Within r2SCAN, an O atom (bonded to 3 In and 1 Zn; to 4 In and 1 Zn without the defect; 2.73 Å from the defect) at an O vacancy (charge +2; the missing O was bonded to 4 In; nearest metals In at 2.2 Å, In at 2.3 Å, In at 2.4 Å, In at 2.8 Å and Zn at 3.2 Å) in amorphous InZnO_x (In/Zn = 1/1) (remark: not checked against measurements; a learned potential made the glass; without the cell's charged background, about 0.2 eV higher per unit of positive charge; with the core hole its sign may differ) is found to have an initial-state chemical shift of the O 1s binding energy from its mean in the defect-free film of 0.35 eV and an initial-state O 1s core-level shift (CLS) from the same atom's binding energy in the pristine structure of -0.03 eV.
An O atom (bonded to 2 Ga and 1 Zn; 3.32 Å from the defect) at interstitial H (charge +1; as a hydroxyl; nearest metals Ga at 2.4 Å, Ga at 2.5 Å, Zn at 2.8 Å, Zn at 2.8 Å and Ga at 3.0 Å) in amorphous Ga-Zn oxide (Ga:Zn = 1:1) was studied in r2SCAN (remark: not checked against measurements; a learned potential made the glass; without the cell's charged background, about 0.2 eV higher per unit of positive charge; with the core hole its sign may differ), where its initial-state chemical shift of the O 1s binding energy from its mean in the defect-free film equals 0.16 eV and its initial-state O 1s core-level shift (CLS) from the same atom's binding energy in the pristine structure equals 0.08 eV.